First-principles data

When CoPt4Ni [No. 123] is calculated with HISS, the magnetization M is 0.76 μ_B/atom.